* Y2AlInO6 in No. 14, fixed Sc2AlInO6 cell: DFT-r2SCAN (remark: without LO-TO splitting) maximum zone-center phonon frequency (no LO-TO splitting) 771 1/cm
* Pb2SeTe in No. 129, +2.4% biaxial strain in (001), no Poisson relaxation: DFT-HSE06 average nearest-neighbor distance ⟨dNN⟩ 3.108 Å, minimum first-shell coordination distance d_min of Te 3.249 Å, longest Te bond length in the first coordination shell 3.312 Å
* ZrTeHBr in No. 160: r2SCAN+D3(BJ) (remark: without LO-TO splitting) maximum zone-center phonon frequency (no LO-TO splitting) 1065 1/cm
* Sr2CuZnN in No. 123: MACE-MPA-0 (machine-learned potential) Hill shear modulus 23.64 GPa, Hill-averaged Young's modulus 59.80 GPa, second-order elastic constant C11 78.89 GPa, second-order elastic constant C12 12.25 GPa, second-order elastic constant C13 22.13 GPa, second-order elastic constant C33 121.9 GPa
* Ta2NbAu6 in No. 166: PET-MAD-S 1.6 (machine-learned potential) Hill shear modulus 64.59 GPa, Hill-averaged Young's modulus 173.1 GPa, Γ-point frequency of the computational cell's topmost phonon branch 192.6 1/cm, mixing enthalpy with respect to P6/mmm NbAu2 and P6/mmm TaAu2 0.304 meV/atom, νH 0.340, vL (polycrystal) 3.890 km s⁻¹
* pyrite-type PtSb2 in Pa-3, -2.25% biaxial strain in the (001) plane, other dimensions held: DFT-r2SCAN lowest zone-centre optic mode frequency (negative when imaginary) 81.25 1/cm
* C6Br4O6Ru2 in No. 12, pressure: 2 GPa: optB88-vdW theoretical E_gap 2.13 eV
* HfTi2In3 in P-3m1: DFT (LDA) N(E) within ~0.2 eV of EF 0.942 states/eV per atom
* Ba2Ag2O3 in No. 12: AK13 electron effective mass 0.87 mₑ
* Cd8SSe7 in No. 156: DFT-HSE06 theoretical lowest direct band-gap energy E_dir 1.587 eV
* Ti3Pd5 in P4/mmm, +3% biaxial strain in the (001) plane: PBEsol+DMFT largest lasting magnetic moment of any d shell in the paramagnetic regime 0.185 μB, maximum instantaneous local moment of a d shell 1.613 μB, effective mass enhancement 1.189
* CaAu4ZnIn in No. 119: SevenNet-l3i5 (machine-learned potential) volume 20.2 Å3/atom